Computed values

At the PBEsol+DMFT level, the Au_{Co} defect in full-Heusler Co₂MnSi (1 out of 16) shows a largest local d moment surviving at long times in the paramagnet of 3.367 μB and a max. instantaneous d moment of 3.550 μB.
According to vdW-DF-cx, HfNi₄Si₄TiZr [Imm2, no. 44] (remark: doubtful: it includes the strain energy of another functional's geometry) has a heat of formation of -0.89 eV/atom.
At the HSE06 level, a (110)-oriented surface of NiSiTh [I4₁md, no. 109] (t_film = 5.7 Å) (remark: doubtful: it includes the strain energy of another functional's geometry) shows a surface energy γ of 1.63 J m⁻².
According to r2SCAN+D3(BJ)-ATM+SOC, Ca₂Cu₃Ga₄Zn [P4̄m2, no. 115] has a density of states within about 0.4 eV of the Fermi energy of 0.375 states/eV per atom.
According to PBEsol, a (110)-oriented surface of Cu₂MoTi₃ [P4/mmm, no. 123] (t_film = 8.9 Å) has an electron work function of 4.45 eV.
At the HSE06 level, the Zn_{Ga} defect in AuGaSnZr [Pmmm, no. 47] (1 out of 8) shows a density of states within about 0.4 eV of the Fermi energy of 0.340 states/eV per atom.
At the LDA level, O substituting for N (next to 4 Ti and 2 Zr) in ZrTi3N4 [I4/mmm] (1 in 16) (remark: doubtful: it includes the strain energy of another functional's geometry) shows a ΔE_sub of -1.73 eV.
According to EAM (force field), AlCuNi₂ [I4̄m2, no. 119] (remark: without LO-TO splitting) has a highest Γ-point phonon frequency of 322 cm^-1.
According to r²SCAN, Ca3Ag2 [P4/mbm] has a lattice constant a of 8.102 Å, a lattice constant c of 4.389 Å, a density of 3.873 g/cm³, a mean distance to the closest neighbouring atom of 3.085 Å and a shortest interatomic distance of 2.878 Å.
At the PBEsol level, the Zn_{Ga} defect (5-fold site) in Ga₄PdSc [P2₁/m, no. 11] (1 out of 16) shows a density of states within about 0.4 eV of the Fermi energy of 0.307 states/eV per atom.
According to r2SCAN+D3(BJ), ZrHf2Se3S3 [Cm] has a B_0 of 36 GPa.
At the LDA level, MnSe2O5 [C2/c] shows a largest on-site spin moment of 4.773 μB.
At the PBEsol+DMFT level, the neutral v_{O} defect (next to 1 Fe) in Ba₃Bi₂FeO₉ [P3̄m1, no. 164] (30-atom supercell) shows a largest local d moment surviving at long times in the paramagnet of 4.283 μB and a max. instantaneous d moment of 4.373 μB.
At the r2SCAN+rVV10+SOC level, GaPt₁₂Sn₃ [P4/mmm, no. 123] shows a density of states within about 0.4 eV of the Fermi energy of 0.367 states/eV per atom.
According to r²SCAN, the neutral Ti_{Cr} defect (site 1 of 2) in Cr₂NiO₆Ti [R3, no. 146] (40-atom supercell, referenced to the pure elements) has a defect formation enthalpy ΔH_f of -1.91 eV.
According to r2SCAN+SOC, a (101̄0)-oriented surface of GaRu₃Ti₂ [P3̄m1, no. 164] (t_film = 7.4 Å) (remark: doubtful: it includes the strain energy of another functional's geometry) has a surface energy γ of 2.76 J m⁻².